the reaction CH3C(C)CH3* → CH3C(C)CH2* + H* on Al/Co-terminated CoAl(110); rev-vdW-DF2 (remark: this method missed its lab check); barrier height from the adsorbed reactant to the transition state: 1.05 eV